First-principles data

AM05 gives TiZr₄NbN₆ in P4mm a N(E) within ~0.4 eV of E_F of 0.380 states/eV per atom.

DFT-r2SCAN predicts that Mn4Fe2Si5Ge in Imm2 has a N(E) within ~0.4 eV of E_F of 0.345 states/eV per atom, a spin polarization near E_F of -31.86 %, a maximum phonon frequency at Γ (simulation cell) of 433.2 cm^-1, a largest atomic spin magnetic moment of 2.202 μ_B and an excess enthalpy over a mechanical mixture of Cmmm Mn₂FeGe₃ and Cmmm Mn₂FeSi₃ of 12.23 meV/atom.

MS1 gives W₂Ca₃N₆ in I4/mmm (-2.4% biaxial strain parallel to (001)) a N(E) within ~0.4 eV of E_F of 0.087 states/eV per atom.

vdW-DF3-opt1 predicts that CrVMoNbC₂ in P4mm has a N(E) within ~0.4 eV of E_F of 0.597 states/eV per atom and an excess enthalpy over a mechanical mixture of P4mm NbMoCr₂C₂ and P4mm NbMoV₂C₂ of -27.21 meV/atom.

mTASK gives Au₈OF₆ in R-3 a N(E) within ~0.4 eV of E_F of 0.335 states/eV per atom.

DFT-r2SCAN predicts that Cd2Cu5O7 in R3m has a N(E) within ~0.4 eV of E_F of 0.859 states/eV per atom.

DFT-PBEsol gives Ga₃CuLa in Fmm2 a N(E) within ~0.4 eV of E_F of 0.320 states/eV per atom.

DFT-PBEsol gives GaAl₂Co₉ in Immm a N(E) within ~0.4 eV of E_F of 1.179 states/eV per atom, a spin polarization near E_F of -63.52 %, a G_VRH of 71.02 GPa, a VRH Young's modulus of 191.1 GPa, a maximum phonon frequency at Γ (simulation cell) of 367.8 cm^-1 and a largest atomic spin magnetic moment of 1.711 μ_B.

DFT-HSE06 predicts that MoTiGe₂Si₂ in F222 has a N(E) within ~0.4 eV of E_F of 0.242 states/eV per atom and a maximum phonon frequency at Γ (simulation cell) of 411.8 cm^-1.

DFT-r2SCAN gives Ir₂SrGe₂ in Fmmm a N(E) within ~0.4 eV of E_F of 0.256 states/eV per atom.

MS0 gives NbN in Pm-3m a N(E) within ~0.4 eV of E_F of 0.707 states/eV per atom.

DFT-HSE06 predicts that GaTi₃C in Pm-3m has a N(E) within ~0.4 eV of E_F of 0.443 states/eV per atom.

PBEsol+SOC gives CuCoTa₁₀ in C2/m a N(E) within ~0.4 eV of E_F of 0.820 states/eV per atom, a largest atomic spin magnetic moment of 0.725 μ_B and a maximum on-site orbital magnetic moment (absolute value) of 0.089 μ_B.

DFT-HSE06 predicts that Pb₃SnRh₂ in Pn-3m (remark: doubtful) has a N(E) within ~0.4 eV of E_F of 0.423 states/eV per atom and an excess enthalpy over a mechanical mixture of Fm-3m RhSn₂ and Fm-3m RhPb₂ of 23.31 meV/atom.

DFT (LDA) gives Rh₃W in P6₃/mmc a N(E) within ~0.4 eV of E_F of 0.713 states/eV per atom.

MS-B86bl predicts that NiMoGe in Pnma has a N(E) within ~0.4 eV of E_F of 0.672 states/eV per atom.

DFT-r2SCAN gives C15 Co₂Ti in Fd-3m a N(E) within ~0.4 eV of E_F of 1.323 states/eV per atom.

DFT-PBEsol gives Zn₆SeTe₃S₂ in C2 a N(E) within ~0.4 eV of E_F of 0.266 states/eV per atom.

DFT-HSE06 predicts that Zn₃PdNi₂Sc₆ in Cmmm has a N(E) within ~0.4 eV of E_F of 0.503 states/eV per atom and an excess enthalpy over a mechanical mixture of P4/mmm Sc₂NiZn and P4/mmm Sc₂PdZn of 7.068 meV/atom.

DFT-HSE06 gives Ru₉MoNb₂ in P-3m1 a N(E) within ~0.4 eV of E_F of 0.826 states/eV per atom.

r²SCAN+D3(BJ)-ATM predicts that TiRhAg2Al8 in P422 (on the lattice of TiRhCu2Al8) has a N(E) within ~0.4 eV of E_F of 0.423 states/eV per atom.

DFT-PBEsol predicts that SnPb3 in P-4m2 has a N(E) within ~0.4 eV of E_F of 0.260 states/eV per atom, a maximum phonon frequency at Γ (simulation cell) of 138.6 cm^-1 and a mixing energy relative to Sn and Pb in the Fd-3m structure of 18.42 meV/atom.

N12 gives Zr₆C₅ in C2/m (with the lattice vectors of Ti₆C₅) a N(E) within ~0.4 eV of E_F of 0.248 states/eV per atom.

DFT-PBEsol gives Pt₂NbMg in Cmmm a N(E) within ~0.4 eV of E_F of 0.418 states/eV per atom and a maximum phonon frequency at Γ (simulation cell) of 321.4 cm^-1.